First-principles data

* C2H6 adsorbed on Si-terminated C49-TiSi2(021) (axes a < c < b): RPBE//rev-vdW-DF2 (remark: the same calculation in rev-vdW-DF2 missed its lab check) Ead (negative = bound) 0.10 eV, formation energy referenced to gas-phase CH4 and H2 0.92 eV